Calculations on VMo3S7Se (Cm, No. 8) ([001]–[010] shear strain: +2.25%) with DFT-LDA (remark: doubtful) yield a density of states within about 0.4 eV of the Fermi level of 0.256 states/eV per atom.

With r²SCAN, we obtain for W2SeTe3 (P-3m1, No. 164) (remark: doubtful: it includes the strain energy of another functional's geometry) a formation energy of -0.2 eV per atom.

With PBE+D3, we obtain for K6Si2O7 (P21/c, No. 14) (pressure: 8 GPa) a calculated smallest direct gap of 4.452 eV.

With GGA-PBE, we obtain for Co2P (Fm-3m) (on the lattice of Rh2P) a lowest optical phonon at the zone centre (negative if imaginary) of 184.5 cm⁻¹.

Calculations on Y2AuP3 (P-6m2) with GGA-PBEsol (remark: doubtful) yield a density of states within about 0.2 eV of the Fermi level of 0.403 states/eV per atom.

With vdW-DF-C09, we obtain for Sr3AsSb (Pm-3m) a volume of 38 Å³ per atom.

Calculations on PdCoGeSi (P4mm, No. 99) with LAK yield a calculated band gap of 0.0 eV.

Calculations on CuAu-I ordered InGaAs2 (P-4m2) (+1.6% biaxial strain in the (001) plane) with GGA-PBEsol yield a lowest optical phonon at the zone centre (negative if imaginary) of 58.94 cm⁻¹.

Calculations on Ge2Sn (P3m1, No. 156) ((0001)-plane biaxial strain: -1.5%) with GGA-PBE yield a lattice constant a of 4.201 Å, a lattice constant c of 21.41 Å, a density of 5.358 g/cm³, a mean distance to the nearest neighbour of 2.584 Å, a shortest distance from Ge to its first shell of neighbours of 2.522 Å and a longest distance from Ge to its first shell of neighbours of 2.700 Å.

With r2SCAN+D3(BJ), we obtain for InGaNAs (Pmm2) a density of states within about 0.2 eV of the Fermi level of 0.212 states/eV per atom and a mean Fermi velocity of 4.590 10⁵ m/s.

With PBE+D3, we obtain for cubic ZnRbF3 (+2% (110) biaxial strain, out-of-plane dimension fixed) an electron effective mass of 0.45 electron masses.

With PET-MAD-S 1.6 (machine-learned potential), we obtain for TaSbO5 (I4mm) a lowest optical phonon at the zone centre (negative if imaginary) of -157.4 cm⁻¹.

Calculations on ZrAl2MgO6 (R32, No. 155) with GGA-PBEsol yield an electron effective mass of 0.64 electron masses.

With PBE+D3(BJ), we obtain for CdSiCS (P3m1, No. 156) a hole mass (harmonic mean over directions) of 0.434 m_e.

Calculations on Al24MnCr (C2/m, No. 12) with GGA-PBE yield a calculated gap between filled and empty bands at the mesh's k-points, which can be wider than the band gap (0 if under 0.1 eV) of 0.00 eV.

With HSE06@PBE, we obtain for Na5LiF6 (C2/m) (-1.5% uniaxial strain along [100], other dimensions held) a calculated smallest direct gap of 8.557 eV.

With GGA-PBEsol, we obtain for Pb2ZrTiO6 (Pmm2) a formation energy of -2.5 eV per atom.

With GGA-PBE, we obtain for zinc-blende FeN ((001)-plane biaxial strain: +1%) a density of 6.079 g/cm³, a mean distance to the nearest neighbour of 1.837 Å, a shortest distance from Fe to its first shell of neighbours of 1.837 Å, a longest distance from Fe to its first shell of neighbours of 1.837 Å and a strain normal to the (001) plane of -1.386 %.

Calculations on Sn2TiNbO6 (P4/mmm) with GGA-PBE yield a formation energy of -2.1 eV per atom.

Calculations on Rh3TaLi4O8 (R-3m, No. 166) with PET-OMat-S (machine-learned potential) yield a lowest optical phonon at the zone centre (negative if imaginary) of -157.8 cm⁻¹.

Calculations on NiPtGe (Pm, No. 6) (-2% uniaxial strain parallel to [001]) with GGA-PBEsol yield a lattice constant a of 6.197 Å, a lattice constant b of 3.550 Å, a lattice constant c of 6.254 Å, a density of 13.34 g/cm³, a mean distance to the nearest neighbour of 2.370 Å and a shortest distance from Pt to its first shell of neighbours of 2.390 Å.

With GFN1-xTB (tight binding), we obtain for SnGe (P63mc, No. 186) an energy relative to the R-3m structure of -48.93 meV/atom.

Calculations on Li4SnS3O (Cmc21) with DFT-LDA yield a calculated band gap of 1.5 eV.

Calculations on In5P2As3 (R3m, No. 160) with GGA-PBEsol yield a lattice constant a of 4.248 Å, a lattice constant c of 51.99 Å, a density of 5.277 g/cm³ and a mean distance to the nearest neighbour of 2.582 Å.